| compound | symmetry | system | functional | remark | result |
|---|---|---|---|---|---|
| YSc2InN4 | P2/m, no. 10 | +1% uniaxial strain along [001], other dimensions held | DFT (PBEsol) | - | hole mass (harmonic mean over directions) 0.404 m_e; energy relative to the unstrained cell 1.406 meV/atom; uniaxial stress, positive in tension 3.574 GPa |
| MgCd3Zn4O8 | Pm | +0.75% uniaxial strain along [001] | DFT (PBEsol) | doubtful: the gap is so narrow that the bands may be inverted | hole mass (harmonic mean over directions) 0.274 m_e |
| ordered W0.75Mo0.25Te2 | P-6m2, no. 187 | -1.5% biaxial strain in the (0001) plane | DFT-LDA | - | hole mass (harmonic mean over directions) 0.551 m_e |
| ordered PbS0.5Se0.5 | Amm2, no. 38 | - | revTPSS | - | hole mass (harmonic mean over directions) 0.224 m_e |